Simulation summary

* (NF3)(BrF5) (Cm): r²SCAN+D4 magnetic moment 0.00 μB per atom